DFT results

Formula; Symmetry; Case; Method; Remark; Result
Hf5B2; C2/m; compare: mixture; BEEF-vdW; -; "BEEF-vdW formation energy -0.414 eV/atom; standard deviation σ_BEEF of the formation energy E_f 0.051 eV/atom; spread of ΔE = E − E(competing-phase mixture) 9 meV/atom; ensemble fraction with E < E(competing-phase mixture) 1 %"
Fe4S3; P-1; -; r2SCAN+rVV10; -; "theoretical density 4.38 g cm⁻³; formation energy with respect to competing phases 93 meV/atom; atomization energy per atom 4.50 eV/atom; DOS at E_F 0.13 per eV per atom"
Ti2Fe3P; P63/mmc; double counting: fixed, bands: pbesol, kelvin: 600; PBEsol+DMFT at 600 K with a fixed double counting; -; magnetic-ion share of the DMFT DOS at the gap edge where that share is smaller (0 if gapless or if a wide band sets the gap) 0.00 %
BaMo2O4; Fd-3m; -; r2SCAN+U; -; "highest magnetic moment on any atom 1.77 μB; magnetization 0.00 T; energy by which FM order is favored over the best competing order -17 meV per magnetic atom"
Ti3CoN; Pm-3m; -; DFT (r2SCAN); -; "theoretical density 5.40 g cm⁻³; formation energy with respect to competing phases 162 meV/atom; atomization energy per atom 5.59 eV/atom; DOS at E_F 0.53 per eV per atom"
GaCrGeS5; P-1; -; r2SCAN+rVV10; -; calculated min. direct gap 1.66 eV
ScAg3GaBi3; Pm; -; r2SCAN+rVV10; -; "theoretical density 9.52 g cm⁻³; formation energy with respect to competing phases 69 meV/atom; atomization energy per atom 3.21 eV/atom; DOS at E_F 0.35 per eV per atom"
Fe24AsSe3S20; Cmm2; -; DFT (r2SCAN); -; V/N 19.9 Å³/atom
CaCoC; P42/mmc; u: 6.6, j: 0.82, double counting: fixed, bands: pbesol, kelvin: 600; PBEsol+DMFT at 600 K with U = 6.6 eV, J = 0.82 eV and a fixed double counting, paramagnetic; -; "PM-state E_gap (DMFT) 0.0 eV; DMFT mass renormalization 4.50; DMFT Sommerfeld coefficient C_el/T per formula unit 33.7 mJ/(mol K²); maximum persistent local magnetic moment along one axis in the paramagnetic state (DMFT) 1.00 μB; largest instantaneous local magnetic moment along one axis from DMFT 1.57 μB"
W2ReBe4B4; I4/mmm; -; DFT (r2SCAN); -; net magnetization 0.00 μB/atom
Ta4NiH5; Pbcm; -; DFT (r2SCAN); -; calculated energy gap 0.00 eV
MoSbO5; Pc; -; HSE06+D3; -; calculated energy gap 2.31 eV
Ni2FeGe; Fm-3m; -; DFT (r2SCAN); -; "stabilisation energy of spiral magnetic order with respect to the lowest-energy collinear order 0.0 meV per magnetic atom; spin-spiral rotation angle per unit length 0 ° per nm; deviation from collinearity of the nearest mutually rotated spins in the spin spiral 0.00 degrees"
NiZnAs; F-43m; -; r2SCAN+rVV10; -; formation energy from the elements -0.26 eV/atom
Ca3RuO5; Pbcm; -; DFT (r2SCAN); -; V/N 13.5 Å³/atom
CaNdNi6; P3m1; -; DFT (r2SCAN); -; "theoretical density 7.70 g cm⁻³; formation energy with respect to competing phases 7 meV/atom; DOS at E_F 0.73 per eV per atom"
YBeBO4; I-4; -; DFT (r2SCAN); -; high-frequency dielectric constant ε_∞ (r2SCAN) 3.39
MnAl2; C2/c; double counting: fixed, bands: pbesol, kelvin: 600; PBEsol+DMFT at 600 K with a fixed double counting; -; magnetic-ion share of the DMFT DOS at the gap edge where that share is smaller (0 if gapless or if a wide band sets the gap) 0.00 %
CaCo3Cu5; P6/mmm; -; DFT (r2SCAN); the magnetic order is undecided; "highest magnetic moment on any atom 1.99 μB; magnetization 0.53 T; abs((N_↑ − N_↓)/(N_↑ + N_↓)) at E_F 37 %; energy by which FM order is favored over the best competing order 1 meV per magnetic atom"
Sr3BiO5; P4/mmm; -; DFT (r2SCAN); -; V/N 17.0 Å³/atom
MnZn2Ga2P4; P2221; -; r2SCAN+rVV10; -; V/N 18.7 Å³/atom
MnCoNi2Ge2; P3m1; -; DFT (r2SCAN); -; formation energy from the elements -0.22 eV/atom
ZrSnGe; Cmcm; -; DFT (r2SCAN); -; formation energy from the elements -0.47 eV/atom
Mn6Fe; R-3; -; DFT (r2SCAN); -; "elastic shear modulus 50 GPa; Young's modulus of elasticity 125 GPa"